Calculated properties

Within GGA-PBE, an isolated sheet of VS₂ (vanadium disulfide) (using the TaS₂ cell parameters) is found to have an electron affinity of 5.85 eV.
An isolated sheet of HfOSe was studied in RPBE (remark: doubtful), where its electron affinity equals 2.51 eV.
Within DFT-LDA, an isolated sheet of Pb₂SSe (remark: doubtful) is found to have an electron affinity of 3.35 eV.
A sheet of V2NiS5 (on the lattice of Ta2NiS5) was studied in GGA-PBEsol, where its electron affinity equals 5.71 eV.
Within r²SCAN, an isolated sheet of ZrS₂ (zirconium(IV) sulfide) (using the PtS₂ cell parameters) is found to have an electron affinity of 5.45 eV.
An isolated sheet of MoS₂ (molybdenum disulphide) (uniaxially strained in-plane by +0.5%, normal to a shortest lattice vector) was studied in HSE, where its electron affinity equals 4.29 eV.
An isolated sheet of GeS₂ (germanium(IV) sulfide) (uniaxially strained in-plane by -1.5%, normal to a shortest lattice vector) was studied in r²SCAN, where its electron affinity equals 3.94 eV.
A sheet of WMo3O12 (+2% uniaxial strain in its plane, at right angles to a shortest lattice vector, other dimensions held) was studied in GGA-PBEsol (remark: doubtful), where its electron affinity equals 8.00 eV.
Within PBE0@PBE, an isolated sheet of BiS₆Sb₃ (ΔL/L_0 = +2% along the in-plane direction orthogonal to a shortest lattice vector, other dimensions clamped) (remark: doubtful) is found to have an electron affinity of 3.28 eV.
Within GGA-PBEsol, an isolated sheet of Hf₂S₃Se₃Zr (uniaxial Δa/a_0 = +2% at fixed transverse dimensions, with a the shortest lattice vector) is found to have an electron affinity of 5.13 eV.
An isolated sheet of BN (boron nitride) (biaxial strain ε_∥ = +0.75%) was studied in HSEsol, where its electron affinity equals 0.93 eV.
Within r²SCAN, an isolated sheet of HfSe₄Ti (uniaxial Δa/a_0 = +4%, with a the shortest lattice vector) is found to have an electron affinity of 5.40 eV.
Within SCAN, an isolated sheet of Sb₂S₃ (antimony sulfide) (uniaxial Δa/a_0 = -1.6%, with a the shortest lattice vector) is found to have an electron affinity of 5.12 eV.
An isolated sheet of HfSe₂ (hafnium diselenide) was studied in GGA-PBEsol, where its electron affinity equals 5.03 eV.
Within GGA-PBEsol, an isolated sheet of ClGa₂ITe₂ (biaxial strain ε_∥ = +3%) (remark: doubtful) is found to have an electron affinity of 4.63 eV.
Within GGA-PBE, an isolated sheet of HfNI (hafnium nitride iodide) is found to have an electron affinity of 4.06 eV.
Within revPBE, a sheet of WTe2 is found to have an electron affinity of 3.55 eV.
An isolated sheet of Sb₂Se₂Te (uniaxially strained in-plane by +2.25%, normal to a shortest lattice vector) was studied in GGA-PBE, where its electron affinity equals 4.91 eV.
Within DFT-LDA, an isolated sheet of Ga₄SSeTe₂ is found to have an electron affinity of 4.08 eV.
Within HSE, an isolated sheet of SeTeW is found to have an electron affinity of 3.20 eV.
An isolated sheet of SnO (stannous oxide) was studied in r²SCAN, where its electron affinity equals 2.30 eV.
An isolated sheet of Bi₂GeTe₄ (uniaxial Δa/a_0 = +2%, with a the shortest lattice vector) was studied in HSE, where its electron affinity equals 4.22 eV.
Within GGA-PBEsol, an isolated sheet of CuInP₂Se₆ (copper indium selenophosphate) (uniaxial Δa/a_0 = -1%, with a the shortest lattice vector) is found to have an electron affinity of 4.41 eV.
Within GGA-PBE, a sheet of SnBiSbTe4 (-1.5% biaxial strain in its plane) is found to have an electron affinity of 4.18 eV.
Within PBE+D3, an isolated sheet of GaIn₃Se₂Te₂ (remark: doubtful) is found to have an electron affinity of 4.27 eV.
A sheet of PbBrI was studied in HSE06@PBE (remark: doubtful), where its electron affinity equals 3.77 eV.
Within revPBE, an isolated sheet of MoTe₂ (molybdenum ditelluride) is found to have an electron affinity of 3.74 eV.
Within DFT-LDA, an isolated sheet of As₃Bi₂Br₃Ga₂ (remark: doubtful) is found to have an electron affinity of 4.90 eV.
Within BLYP, an isolated sheet of PbPtSe₄ (using the SnPtSe₄ cell parameters) is found to have an electron affinity of 5.02 eV.
Within r²SCAN, an isolated sheet of Ga₅InTe₆ (biaxial strain ε_∥ = -2.4%) is found to have an electron affinity of 3.40 eV.
An isolated sheet of PtTe₂ (platinum ditelluride) was studied in GGA-PBEsol, where its electron affinity equals 4.05 eV.
Within GGA-PBEsol, an isolated sheet of Tl₂Se (thallous selenide) is found to have an electron affinity of 3.28 eV.